Simulation summary

According to r²SCAN+rVV10, rutile TiO2 with 1 Ti replaced by Gd and 1 interstitial hydrogen in a supercell of 8 formula units (most stable configuration found, fully relaxed cell, P1 symmetry) (remark: not checked against measurements; 4f levels left out) has a share of O in the valence band edge of 0.98, a share of Ti in the conduction band edge of 0.95 and a share of O in the conduction band edge of 0.05. According to ωB97X-D3(BJ), the reactant complex of the gas-phase reaction Si(CH3)3(NHSi(CH3)3) + Si(OH)3(Si(OH)3) → Si(CH3)3(Si(OH)3) + Si(CH3)3(NHSi(OH)3) (singlet; second reactant: a molecular model of an oxygen vacancy, which is an Si-Si bond; surface modeled: silica) has an entropy at 298 K and 1 bar relative to the separated reactants of -190.0 J/(mol K) and a total Hirshfeld charge on the first reactant's atoms of 0.04 e. At the r2SCAN meta-GGA level, SiGe (space group F-43m) doped with Tl to 1.5×10²¹ cm⁻³ (6.25% substitution of Si) (ordered alloy supercell, periodic charge-neutral doping, pristine r2SCAN lattice constants, SOC not included) (remark: the same calculation in HSE06 missed its lab check) shows a theoretical change in the band gap on doping (between the host-like band edges) of -0.215 eV. At the RPBE//r²SCAN+rVV10 level, the ligand transfer F* + SiCl4 → Cl* + SiFCl3, which hands Cl to a top Al atom (originally bonded to 3 O and 3 F; already with 1 Cl in place of as many F) on fluorinated α-Al2O3(0001) with 15.3 F/nm² (in-plane supercell area: 1.37 nm2) (remark: r2SCAN+rVV10 missed its lab check on barriers; a higher saddle may lie on the way; a surface atom is also pulled from its site) shows an activation barrier (from the adsorbed state) of 1.73 eV, a transition-state energy (relative to the separated reactants) of 1.92 eV, a reverse barrier (from the adsorbed products) of 0.89 eV and an overall barrier (largest rise from any state to a later one, desorption included) of 1.92 eV. According to rev-vdW-DF2//r²SCAN+rVV10, the reaction N-TiCl3* + NH3 → N-TiCl2(NH2)* + HCl (co-reactant's ligand exchange; following N-H* + TiCl4 → N-TiCl3* + HCl; the grafted Ti is bonded to one N and two NH of the surface) on TiN(111), with a full layer of NH in the places of the next N (0.93 nm² simulation cell) (remark: not checked against measurements) has an adsorption energy before reaction (negative if bound) of -0.63 eV, a reaction energy (from the separated reactants to the separated products) of 1.05 eV, a reaction energy (from the separated reactants to the separated products, at the best site found) of 0.93 eV, a reaction energy (from the separated reactants to the adsorbed products, before desorption) of 0.82 eV and a desorption energy of the gaseous product of 0.22 eV. According to HISS, O vacancy decorated with 2 F atoms near the amorphous Al2O3/amorphous InGaZn4O7 interface (6.4 Å from interface 1 on the amorphous InGaZn4O7 side) (remark: one site in one model; not checked against measurements) has a binding energy (positive if bound) relative to 2 free F atoms (charge 0 before and after) of 9.40 eV and a binding energy (positive if bound) relative to 2 free F atoms (Fermi level at the CBM of amorphous InGaZn4O7) of 9.40 eV. According to r²SCAN + harmonic transition-state theory, V_O near the a-HfO2/a-InGaZnO4 interface (6.7 Å into the amorphous InGaZnO4 from interface 2, total charge +2, reaction: H in the O vacancy + H on a nearby anion → the vacancy + H2) (remark: one path at one site in one model; the H2 is bound to the site; the reactants have a lower arrangement; only H's modes are counted; no tunnelling; not checked against measurements) has a kinetic isotope effect on the forward rate, hydrogen over deuterium (at 125 °C) of 2.5 and a kinetic isotope effect on the forward rate, hydrogen over deuterium (at 400 °C) of 1.8. At the r²SCAN ΔSCF on r²SCAN+rVV10 geometries level, a surface Ni atom (bonded to 4 Si, and to C of the adsorbate; 0.1 Å above the adsorbate-free surface's top heavy atom) beside intact adsorbed Co(CO)3(NO) on bare NiSi(010), in the setting Pnma, whose b is the shortest axis (coverage 0.89 per nm²) (remark: its lab check passed, but had no case like this; the thin slab distorts; the surface is metastable, as it has a lower form; partly dissociated, with a bond stretched by over 18%; its calibration, in a metal, may not carry over; a bond of the surface opens) shows a core-level Ni 2p3/2 binding energy (from the Fermi level, calibrated to one measured line) of 853.27 eV. At the DD-PBE0 on HSE06 geometries level, Cr on Ga's site in InGaZnO4 in P2/m (Ga and Zn ordered in rows, charge 0, spin 3/2, about Cs symmetry, nucleus: Zn with 4 O at 1.98 to 2.01 Å, 3.35 Å from the atom with the most spin, mean of 2 alike) (remark: the isotropic part lacks core polarization) shows an isotropic ⁶⁷Zn hyperfine coupling a of 2.86 MHz and an axial ⁶⁷Zn hyperfine coupling b (A∥ = a + 2b) of 0.20 MHz. At the r²SCAN+rVV10 level, the reaction Si-N + H2 → Si-H + H-N of one molecule with one Si-N bond in a-SiOCN (11 at.% H, Si40O40N18C10H14 supercell) (at one 1.73 Å bond picked as typical, with the attacked Si bonded to 2 O, 1 N and 1 C, and the leaving N to 3 Si at angles of 116° and 118° to the bond, in the product) (remark: the glass is a bond-switching model; the attacked bond doesn't fully break) shows a Bader charge of the attacked Si of 2.99 e, a Bader charge of the leaving N of -2.00 e, a Bader charge of the molecule's attacking H of -0.68 e and a Bader charge of the transferred H of 0.44 e. At the rev-vdW-DF2//r²SCAN+rVV10 level, octafluorocyclobutane adsorbed on a free monolayer of MoS2, with one top S in 16 missing (coverage 0.72 × 10¹⁴ cm⁻², molecular state) (remark: not checked against measurements) shows an adsorption energy (negative if bound) of -0.32 eV. According to r²SCAN-D4//PBE0-D3(BJ), the gas-phase reaction Fe(dmap)3 → Fe(dmap)2 + dmap (dmap: 1-dimethylamino-2-propoxo) (remark: not checked against measurements; a ground state's spin is unsure) has a bond dissociation enthalpy at 298 K of 264.5 kJ/mol. According to r²SCAN+rVV10//rev-vdW-DF2, the reaction MoCl5* + SiH3* → MoCl4* + SiH3Cl* on Mo(111) (remark: this method puts whole depositions too far uphill) has a reaction energy (each species adsorbed separately) of 1.66 eV. At the PBEsol (partly with r²SCAN force constants) + T-matrix and Boltzmann transport level, Zn_Al in wurtzite aluminum nitride (q = -1, defect density 1×10²⁰ cm⁻³, without phonon-carrier scattering, orientational average) (remark: the same calculation in r2SCAN missed its lab check on dopants that give free carriers; the defect's scattering is probably a little low) shows a lattice thermal conductivity at 200 K of 225 W/(m K), a lattice thermal conductivity at 400 K of 116 W/(m K) and a lattice thermal conductivity at 600 K of 80.8 W/(m K). At the optB88-vdW//r²SCAN+rVV10 level, the reaction Hacac → C5H7O2* + H* (by C-H scission; Hacac = acetylacetone (enol)) on bare W(110) (1.13 nm² cell) (remark: r2SCAN+rVV10 missed its lab check on barriers) shows an activation barrier (from the adsorbed state) of 0.21 eV and a transition-state energy (relative to the separated reactants) of -2.21 eV. According to ωB97M-V//r²SCAN+rVV10, the reaction O-H* + HfCl4 → O-HfCl3* + HCl on α-cristobalite SiO2(101) with 4.9 Q³ silanols per nm² (1.63 nm² periodic slab model) (remark: not checked against measurements) has a reaction energy (from the separated reactants to the adsorbed products) of -0.79 eV, a reaction energy (from the separated reactants to the separated products) of -0.56 eV, a reaction energy (from the separated reactants to the separated products, with the surface annealed) of -0.71 eV and a desorption energy of the gaseous product of 0.23 eV. According to DFT (PBEsol), P_i in cubic aluminum arsenide (most stable configuration on the diffusion path) (remark: not checked against measurements) has a relaxation volume (charge -1, Fermi level at the valence band top) of 17.3 Å³ and a relaxation volume (charge -1, Fermi level at the conduction band bottom) of 21.0 Å³. According to transition-state theory on r²SCAN+rVV10, the reaction [C4H9O3P]H* + Hf(MeCp)2Me(OMe) → [C4H9O3P]Hf(MeCp)2(OMe)* + CH4 (Hf(MeCp)2Me(OMe) = methoxo(methyl)bis(methylcyclopentadienyl)hafnium) at a full inhibitor layer of butylphosphonic acid (bound by BuPO3H2 → PC4H10O3* + ½ H2; 5.4 per nm²), less one molecule per cell, on bare copper(111) (A = 1.48 nm², P = 10 Pa) (remark: not checked against measurements; the reference layer relaxed to a lower form; with estimated vibrations) has a Arrhenius activation energy of the reaction from the adsorbed state (250 °C) of 2.08 eV, a log10 of the prefactor of the reaction from the adsorbed state in s⁻¹ (250 °C) of 11.6, a log10 of the rate constant of the reaction from the adsorbed state in s⁻¹ (250 °C) of -8.5, a log10 of the reverse rate constant in s⁻¹ (250 °C) of 5.7 and a log10 of the reaction probability per collision (250 °C) of -22.5. According to ωB97M-V/SMD//B3LYP-D4, the first intermediate in the aqueous cleavage of the Ge-Si bond of Ge(OH)2F-SiH3 (a cluster model of SiGe) by F⁻ (3 further explicit waters, etchant at 1 mol/L, associative path; at this point: adduct) has a Ge-Si Wiberg bond order (bond to the leaving group) of 0.91, an intrinsic atomic orbital charge on the central Ge of 1.38 e and an intrinsic atomic orbital charge on the leaving Si of 0.41 e. According to HSE06 hybrid DFT, interstitial Ta in 4H-SiC in P63mc (net spin 1 μB at charge +4 and 0 μB at charge +3) (remark: the same atoms are lower as another defect; an unsure charge correction; such energies were too low in their lab check) has a vertical emission energy if radiative (electron capture at charge +4) of 2.39 eV and a vertical photoionization energy (hole release from charge +4) of 0.75 eV. At the RPBE//rev-vdW-DF2 level, the elementary step SiF3CH3* + * → CH3* + SiF3* on Si-terminated NiSi2(111) (remark: not checked against measurements) shows a reaction energy (each species adsorbed separately) of -0.31 eV. At the ωB97X-D3(BJ) level, gaseous TiCl4(OH2)⁻ (doublet, anion of: aquatetrachlorotitanium) shows a Hirshfeld charge on the Ti atom of 0.23 e, a least positive Hirshfeld charge on one Cl atom of -0.35 e, a most positive Hirshfeld charge on one Cl atom of -0.30 e, a Hirshfeld charge on the aqua ligand of 0.08 e, a Hirshfeld spin population on the Ti atom of 0.91 and a lowest Hirshfeld spin population on one Cl atom of 0.00. According to HSE06 hybrid DFT, Sn on In's site in wurtzite InN in P63mc (with the pure elements as reservoirs) (remark: an unsure finite-size correction; not checked against measurements) has a formation energy with Fermi level in mid gap of -1.16 eV, a most stable charge with Fermi level in mid gap of 1 e and a formation energy with Fermi level at valence band top (charge +1) of -1.50 eV. According to rev-vdW-DF2, the surface reaction CH3N(ads) → CH2N(ads) + H(ads) on the Mo/N-terminated (001) plane of β-Mo2N (remark: this method missed its lab check) has an activation barrier from the adsorbed reactant of 0.46 eV.